First-principles data

Compound  Symmetry  System  Method  Remark  Result
clean (100) facet of the cubic polymorph of TaN (distorted structure)  -  C atom (bonded to 3 H and Si; one of 4 alike) of intact adsorbed SiMe3(NHSiMe3), adsorbed at a surface density of 0.65 × 10¹⁴ per cm²  r2SCAN ΔSCF on r2SCAN+rVV10 geometries  its lab check passed, but had no case like this; the thin slab distorts; the surface is metastable, as it has a lower form; the slab is probably too thin, so it may be 0.4 eV off; at best metastable, as a reacted form is lower; the hole is probably overscreened in this small cell  C 1s core-electron binding energy (CEBE) from EF on a scale anchored to one measured line 285.93 eV
gas-phase dissociative electron attachment e⁻ + SiH3(dmp) → SiH2(dmp)⁻ + H  -  dmp: 3-dimethylaminopropyl  PBE0-D3(BJ)//ωB97X-D3(BJ)  not checked against measurements  thermochemical threshold Eth(0 K) 2.60 eV
amorphous SiO2 with 4.1 OH per nm²  -  bis(tert-butylimido)bis(dimethylamido)molybdenum adsorbed on a full inhibitor layer of butylphosphonic acid (bound by BuPO3H2 + OH* → PC4H10O3* + H2O; 3.4 per nm²), less one molecule per cell,, 1.45 nm² cell  HSE06-D3(BJ)//r2SCAN+rVV10  not checked against measurements; one patch of a glass that a learned potential made; the slab has a lower form  adsorption energy of the intact molecule, negative when bound -1.08 eV
hexagonal La2O3  P-3m1  vacancy of O next to a vacancy of O, charge +1, spin 1/2, on the O site with 6 La at a mean 2.73 Å and the O site with 4 La at a mean 2.39 Å, about Cs symmetry, nucleus: La with 6 O at 2.35 to 2.71 Å, with the most spin  HSE06 hybrid DFT  hardly checked against measurements for such a metal; the orbital term is left out, and may be large; the isotropic part lacks core polarization  smallest-magnitude principal value of the HFC tensor A(¹³⁹La) 191 MHz; principal ¹³⁹La hyperfine coupling of second-largest magnitude 196 MHz; largest-magnitude principal value of the HFC tensor A(¹³⁹La) 266 MHz
Ti(NMe2)4 adsorbed on bare Ru(0001)  -  undissociated, 0.99 molecules/nm²  r2SCAN+rVV10  this method missed its lab check  ΔE_ads (negative means binding) -3.74 eV
dissociation of gas-phase TaOBr⁺ into TaO⁺ and Br  -  -  ωB97M-V//ωB97X-D3(BJ)  not checked against measurements  fragmentation energy at 0 K 3.75 eV
gas-phase reaction MoOCl3 → MoOCl2 + Cl  -  -  ωB97M-V//PBE0-D3(BJ)  -  BDE_298 314.5 kJ/mol; ΔG (298 K, 1 bar) 276 kJ/mol; ΔG (500 K, 1 bar) 250 kJ/mol; ΔG (700 K, 1 bar) 223 kJ/mol
amorphous Al2O3 with 7.2×10¹⁴ OH/cm²  -  reaction MoOCl4 → MoOCl3* + Cl*, simulation cell cross-section 1.11 nm²  optB88-vdW//r2SCAN+rVV10  r2SCAN+rVV10 missed its lab check on barriers; one patch of a glass that a learned potential made; the saddle may be that of another motion; the slab has a lower form  transition-state level, with the zero of energy at the separated reactants -0.35 eV
O dangling bond (backed by one Si) near the interface of SiO2 on the polar faces of 4H-SiC  -  3.3 Å into the amorphous SiO2 from interface 1, the Si face, (0001), of 4H-SiC against SiO2, total charge 0, reaction: O-H → bare O + H on a nearby anion  r2SCAN meta-GGA  one path at one site in one model; not checked against measurements  ETS − EIS 2.61 eV
freestanding ZnO thin film with (10-10) orientation and 6 cation layers derived from the wurtzite structure (P63mc)  -  clean film held at +2% biaxial lattice strain  r2SCAN+rVV10  not checked against measurements; the k-mesh can miss a band edge  electron affinity (EA) based on the bulk conduction band edge, averaged over the top and bottom surfaces 5.04 eV
monoclinic hafnia  P2_1/c, monoclinic  interstitial N atom, in the q = +1 charge state  r2SCAN meta-GGA  such values missed their lab check  initial-state O 1s BE shift vs. pristine bulk (one atom, 2.9 Å from defect center) 0.41 eV; initial-state O 1s BE shift vs. pristine bulk (one atom, 3.1 Å from defect center) 0.28 eV; initial-state O 1s ΔBE referenced to the defect-free host (1 atom, distance to defect center 3.2 Å, algebraic minimum over 2 nonequivalent sites at that distance) 0.14 eV; O 1s BE(defective) − BE(pristine), initial state only, single atom, higher-valued of 2 kinds of site at 3.2 Å from the defect centre 0.23 eV; initial-state O 1s BE shift vs. pristine bulk (one atom, 3.9 Å from defect center) 0.36 eV; initial-state O 1s BE shift vs. pristine bulk (one atom, 4.8 Å from defect center) 0.36 eV
isolated neutral Nb–La atom pair  -  lowest electronic state identified  scalar-relativistic r2SCAN  -  highest occupied orbital eigenvalue εH at 0.35 Å -3.65 eV; highest occupied orbital eigenvalue εH at 0.4 Å -4.35 eV; highest occupied orbital eigenvalue εH at 0.45 Å -3.75 eV; highest occupied orbital eigenvalue εH at 0.5 Å -4.54 eV; highest occupied orbital eigenvalue εH at 0.6 Å -3.09 eV; highest occupied orbital eigenvalue εH at 0.7 Å -3.77 eV
a-InGaZnO4 (cooled at 3 K/ps) with interstitial H  -  mean over O sites coordinated by 1 Ga and 3 Zn  r2SCAN meta-GGA  a learned potential made the glass; not checked against measurements  site energy relative to the O-site mean in charge state +1 -0.04 eV
V_O near the a-Al2O3/a-In3GaZn2O8 interface  -  2.6 Å into the amorphous In3GaZn2O8 from interface 1, total charge +1, reaction: H in the O vacancy → the vacancy + H on a nearby anion  HSE06 + transition-state theory with a kT/h prefactor  one path at one site in one model; an end point may not be fully relaxed; more than one step, with one saddle converged; not checked against measurements  log10 of the ZPE-corrected forward rate constant in s⁻¹ at 125 °C -3.9; log10 of the ZPE-corrected forward rate constant in s⁻¹ at 400 °C 3.2
reaction Ni(acac)2* → Ni(acac)* + acac* on Ni/Si-terminated NiSi(111) precovered with 1.3 acac per nm²  -  1.54 nm² cell, acac: acetylacetonate  r2SCAN+rVV10//rev-vdW-DF2  the same calculation in rev-vdW-DF2 missed its lab check on clean surfaces' barriers; the saddle has no imaginary mode on a rigid slab; DFT didn't follow the whole path  activation energy from the adsorbed reactant 0.24 eV; saddle-point energy with respect to the gaseous reactant -1.70 eV
reactant complex of the gas-phase reaction Ru(EtCp)(dmpd) + Si(OH)(NH2)3 → Ru(OSi(NH2)3)(dmpd) + EtCpH  -  singlet; second reactant: a molecular model of a silanol on nitride; surface modeled: silicon nitride; EtCpH: 1-ethylcyclopentadiene, dmpd: 2,4-dimethylpentadienyl  ωB97X-D3(BJ)  -  distance between the H and C atoms that become bonded in the reaction 3.73 angstrom; bond order (Mayer) of the H–C bond formed on going from reactants to products 0.00
O interstitial in amorphous Ga-Zn-O (Ga:Zn = 1:5)  -  at a site where it rests at charge 0 as a peroxide ion, with O bonded to Zn at 2.03 Å, Zn at 2.04 Å, Zn at 2.06 Å, and O bonded to Zn at 1.93 Å, Zn at 2.10 Å, Fermi level at the conduction band minimum, against ½O2  HISS  a learned potential made the glass; not checked against measurements, and a related check on crystals missed; a single hole may be bound too weakly; one site in one model  charged-state formation energy (q = -1) -0.45 eV
decomposition of adsorbed SiH3CH3 to adsorbed CH3 and adsorbed SiH3 on the Mo(110) surface  -  -  rev-vdW-DF2  this method missed its lab check; it probably has a faster way to split  activation energy from the adsorbed reactant 0.50 eV; saddle-point energy with respect to the gaseous reactant -1.53 eV
amorphous Ta2O5 with 4.7×10¹⁴ OH/cm²  -  HfCl4 adsorbed on a full inhibitor layer of (dimethylamino)trimethylsilane (bound by SiMe3(NMe2) + H* → SiC3H9* + C2H7N; 3.9 per nm²), less one molecule per cell,, simulation cell cross-section 1.27 nm²  transition-state theory on HSE06-D3(BJ)//r2SCAN+rVV10  not checked against measurements; one patch of a glass that a learned potential made; the slab has a lower form; with estimated vibrations  Arrhenius activation energy of molecular desorption at 250 °C 0.98 eV; common logarithm of k_des in s⁻¹ for the molecularly adsorbed species leaving intact at 150 °C 5.8; common logarithm of k_des in s⁻¹ for the molecularly adsorbed species leaving intact at 250 °C 8.0; common logarithm of k_des in s⁻¹ for the molecularly adsorbed species leaving intact at 350 °C 9.5
bare C54-phase TiSi2(001)  -  surface Ti atom (bonded to 8 Si, and to F of the adsorbate; 0.1 Å above the adsorbate-free surface's top heavy atom) beside intact adsorbed SiF4, adsorbed at a surface density of 0.64 × 10¹⁴ per cm²  r2SCAN ΔSCF on r2SCAN+rVV10 geometries  its lab check passed, but had no case like this; the thin slab distorts; the surface is metastable, as it has a lower form; a bond of the surface opens  EB(Ti 2p3/2) − EB(substrate Ti 2p3/2) 0.85 eV; initial-state term of ΔEB(Ti 2p3/2) relative to the substrate line 1.26 eV; final-state contribution to the Ti 2p3/2 core-level shift relative to the substrate peak -0.41 eV
polar Pca2₁ phase of ZrO2 with 6.25 cat.% Gd and compensating vacancies on 1.56% of O sites  -  (111) layer under equibiaxial strain of +2%, one Zr30Gd2O63 special quasi-random cell, domain-wall-free switching through Pbcm with oxygen displaced across the cation layers  DFT-LDA  not checked against measurements  ΔEsw (switching barrier) 161.8 meV per formula unit; end-point energy difference of the switching path (final minus initial) at fixed dopant arrangement -0.4 meV per formula unit; Psp (half the switching charge along c) 72.9 μC/cm2
*CCHCHCHCHC → *CCHCHCCHC + *H over Rh(111)  -  -  r2SCAN+rVV10//rev-vdW-DF2  not checked against measurements; the slab's lower magnetic state isn't used  energy of reaction with all species adsorbed separately 0.08 eV
isolated neutral He–Sr atom pair  -  most stable electronic state found, E = 0 for the dissociated atoms  scalar-relativistic MP2  not checked against measurements  interaction potential at an internuclear distance of 0.7 Å 78.72 eV; interaction potential at an internuclear distance of 0.8 Å 52.15 eV; interaction potential at an internuclear distance of 0.9 Å 35.98 eV; interaction potential at an internuclear distance of 1 Å 25.37 eV; interaction potential at an internuclear distance of 1.1 Å 18.03 eV; interaction potential at an internuclear distance of 1.2 Å 12.80 eV
a-In–Ga–Zn–O with cation ratio In:Ga:Zn = 5:1:3  -  In atom (bonded to 5 O at 2.07 to 2.17 Å), no defects, quench #1  HSE06 on r2SCAN geometries  such values missed their lab check, which had only other elements; a learned potential made the glass  C_Q (e²qQ/h) of ¹¹⁵In 229 MHz